With PBEsol on HSE06 geometries, we obtain for a Ga-on-P antisite in cubic gallium phosphide (charge +1, spin 3/2, about Td symmetry, nucleus: P with 4 Ga at 2.34 to 2.37 Å, 3.88 Å from the atom with the most spin, mean of 12 alike) (remark: the ground state is unsure; the isotropic part lacks core polarization; in a test radical the isotropic part was over 25% off the all-electron value) an isotropic ³¹P hyperfine coupling constant of 16.2 MHz and a b(³¹P) (A∥ = a + 2b) of 6.89 MHz.